First-principles data

A neutral vacancy on the As sublattice (V_As) (site 2 of 3) in Al3As3InP (P3m1, trigonal) (32-atom simulation cell) was studied in PBEsol (remark: doubtful: the moment doesn't fit the electron count, so bands are partly filled on this k-mesh), where its net spin moment of the cell equals 0.778 μB and its largest spin moment on one atom equals 0.070 μB.

As4Hg2SiSn (100) (I-4, tetragonal) (slab thickness = 15.0 Å) was studied in r2SCAN, where its mean distance to the nearest neighbour equals 2.493 Å, its distance between the film's outermost nuclei equals 14.86 Å and its shortest distance between two atoms equals 2.354 Å.

Within MS1, CuP2Si (I-42d, tetragonal) is found to have a density of states within about 0.4 eV of the Fermi level of 0.496 states/eV per atom.

The (010) surface of InGaAl2N4 (C2/m) (7.5 Å film) was studied in HISS, where its electron affinity equals 4.10 eV.

A neutral vacancy on the In sublattice (V_In) (next to 2 N) in As3In4N (Amm2, orthorhombic) (32-atom simulation cell) was studied in r2SCAN, where its largest shift of a host atom equals 0.643 Å.

Within HSE12, Hg3Te5Zn2 (100) (Imm2, orthorhombic) (slab thickness = 8.9 Å) is found to have an ionization potential of 5.64 eV.

Ir4Nb5Pd (P4/mmm, tetragonal) was studied in r2SCAN, where its density of states within about 0.2 eV of the Fermi level equals 0.777 states/eV per atom.

Within MACE-MPA-0 (machine-learned potential), Co3Rh (P6_3/mmc, hexagonal) (remark: without LO-TO splitting) is found to have a highest zone-center phonon frequency of 242 cm⁻¹.

Y on the Ru site (Y_Ru) in B2 RuTi (Pm-3m, cubic) (1/16 substitution) was studied in r²SCAN+SOC, where its density of states within about 0.4 eV of the Fermi level equals 0.446 states/eV per atom.

Bi on the Zn site (Bi_Zn) in NTi2Zn (P6_3/mmc, hexagonal) (1/8 substitution) was studied in r2SCAN, where its substitution energy equals -0.33 eV.

hexagonal cesium vanadium trichloride (11-20) (slab thickness = 10.8 Å) was studied in r2SCAN (remark: not the ground state), where its largest spin moment on one atom equals 2.617 μB.

Within PBEsol, a neutral vacancy on the Fe sublattice (V_Fe) in FeMnSi2 (P4/mmm, tetragonal) (32-atom simulation cell) is found to have a density of states within about 0.4 eV of the Fermi level of 0.775 states/eV per atom, a spin polarisation near the Fermi level of -14.56 %, a net spin moment of the cell of 3.05 μB and a largest spin moment on one atom of 0.390 μB.

HfNiPd (110) (I4mm, tetragonal) (slab thickness = 9.3 Å) was studied in HSE06, where its theoretical band gap equals 0.00 eV.

Within PBEsol, GaPd4SnZn2 (P4/mmm, tetragonal) is found to have a density of states within about 0.4 eV of the Fermi level of 0.392 states/eV per atom.

A neutral P-on-Ni antisite in SrCoNiP2 (I-4m2) (25-atom cell) was studied in PBEsol, where its mean outward shift of the defect site's first shell of neighbours equals 0.056 Å and its largest shift of a host atom equals 0.442 Å.

Within PBEsol, Cl on the O site (Cl_O) (site 2 of 3) in Fe2K6O5 (Cm, monoclinic) (1/10 substitution) is found to have a net spin moment of the cell of 1 μB and a largest spin moment on one atom of 2.993 μB.

Within r2SCAN, MnMoTa2 (110) (P4/mmm, tetragonal) (slab thickness = 6.6 Å) is found to have a theoretical band gap of 0.00 eV.

Al on the Si site (Al_Si) in BaIr4Si4 (I4/m, tetragonal) (1/12 substitution) was studied in HSE06, where its density of states within about 0.4 eV of the Fermi level equals 0.224 states/eV per atom.

P on the S site (P_S) in BCu2InS4 (I-4, tetragonal) (1/20 substitution) was studied in PBE0, where its theoretical widest gap near the Fermi level equals 1.498 eV, its theoretical gap between filled and empty levels equals 1.315 eV, its net spin moment of the cell equals 1 μB and its largest spin moment on one atom equals 0.205 μB.

Sc13Cu11B2O26 (P1) (close pair) was studied in r²SCAN+rVV10 (remark: doubtful: the cells may differ in a second way, such as a distortion that only some of them made, so their differences needn't come from the stated change), where its interaction energy of the pair (negative for attraction) equals -4.357 eV.

Within PBEsol, a neutral Sc antisite on the Mg site (Sc_Mg) (site 1 of 3) in CaMg5Sc4 (P4/mmm, tetragonal) (40-atom simulation cell) is found to have a density of states within about 0.4 eV of the Fermi level of 1.150 states/eV per atom.

Within rev-vdW-DF2, Pb substituting for Zr in rock-salt ZrC (Fm-3m) (1 in 16) (remark: doubtful: it includes the strain energy of another functional's geometry) is found to have a substitution energy of 7.97 eV.

Nb on the Ta site (Nb_Ta) in wolframite indium tantalate (1/4 substitution) was studied in r²SCAN+D3(BJ) (remark: doubtful: it includes the strain energy of another functional's geometry), where its substitution energy equals 0.74 eV.

A neutral vacancy on the C sublattice (V_C) (next to 6 Hf) in C3Hf2OZr2 (R-3m, rhombohedral) (32-atom simulation cell) was studied in r²SCAN+SOC, where its density of states within about 0.4 eV of the Fermi level equals 0.261 states/eV per atom.

CoO6Sr2Tc (I4/m, tetragonal) was studied in PBEsol (remark: not the ground state), where its net magnetic moment equals 0.20 μB per atom.

Neutral F in an interstitial position (F_i) in Ge8SiSn7 (P1, triclinic) (32-site supercell, all Δμ = 0 relative to the elemental phases) was studied in SevenNet-l3i5 (machine-learned potential), where its formation energy equals -2.61 eV.

Within HSE06, a film, in (001) orientation, of Co2Sc3Zr2 (~15 Å thick, indexed on the ordered crystal's axes, outermost Sc replaced by Lu) is found to have a density of states within about 0.2 eV of the Fermi level of 0.904 states/eV per atom.

Within LDA, S on the O site (S_O) in Ba2O6RuSr (R-3, rhombohedral) (1/18 substitution) (remark: not the ground state) is found to have a density of states within about 0.4 eV of the Fermi level of 0.504 states/eV per atom, a spin polarisation near the Fermi level of 38.07 %, a net spin moment of the cell of 5.054 μB and a largest spin moment on one atom of 1.042 μB.

Within HSE06, the (010) surface of InAl4As2Sb3 (Cm) (8.5 Å film) is found to have an ionization potential of 5.39 eV.

O3SiV (C2/c, monoclinic) was studied in optPBE-vdW (remark: not the ground state), where its largest spin moment on one atom equals 2.669 μB.

The (100) surface of Ca2Ir2In (P4/mbm) (13.7 Å film) was studied in r²SCAN+SOC, where its work function equals 2.95 eV.

Within PBEsol, GeMgMn (100) (P4/nmm, tetragonal) (slab thickness = 7.7 Å) is found to have a work function of 4.29 eV.